First-principles data

With PBE0-D3(BJ) on r²SCAN+rVV10 geometries, we obtain for the reaction Si-H + H2O → Si-OH + H2 of one molecule with one Si-H bond in Si₄₄N₆₂H₂₆ supercell representing amorphous SiN:H with 20 at% H (local environment of one 1.49 Å bond selected for an energetically low transition state: target Si linked to 1 H and 3 N, outgoing H to 1 Si) (remark: not checked against measurements; the glass is a bond-switching model) an energy of the pre-reaction complex relative to the gas-phase molecule and the bare glass of 0.14 eV.